Computed values

r2SCAN+rVV10 predicts that the band of the O-H stretch of weakly hydrogen-bonded OH bonded to Si (one mode per cell) at the reacting site before the step O-H* + (O)2Hf(C5H5)(NMe2)* → (O)3Hf(C5H5)* + HNMe2 (earlier: HfCp(NMe2)3 binds at O-H and loses NMe2 as HNMe2, then the grafted group loses NMe2 as HNMe2 to another O-H) on amorphous SiO2 surface with 4.1 OH groups per nm² (1.5 nm² surface cell) (remark: such values missed their lab check in r2SCAN+rVV10; one small patch, and a learned potential made the glass; rough for a hydrogen-bonded group) has an anharmonic frequency (Morse estimate) of 3570 cm^-1.
r2SCAN+rVV10 gives the band of the symmetric N-H stretch of hydrogen-bonded NH2 bonded to Si (one mode per cell) at the reacting site after the step N-H* + RuCp2 → N-Ru(C5H5)* + CpH on (0001) face of beta-Si3N4 carrying 6.0 NH2 sites and 6.0 NH sites per nm² (1.5 nm² surface cell) (remark: such values missed their lab check in r2SCAN+rVV10; the product may have lower forms; rough for a hydrogen-bonded group) an anharmonic frequency (Morse estimate) of 3283 cm^-1.